crystal & space group & measured & method & energy of formation [eV/atom] \\
\hline
orthorhombic manganese(III) oxyhydroxide & P2$_{1}$2$_{1}$2$_{1}$, no. 19 & MnO(OH) (monoclinic, P21/c): formation enthalpy -577 kJ/mol, or -1.5 eV/atom (298 K) & r²SCAN+U & -1.66 \\